Ge3Si2C (I-4m2), +1% biaxial strain in the (001) plane, other dimensions held by MVS -> DOS near EF (about ±0.2 eV) 0.013 states/eV per atom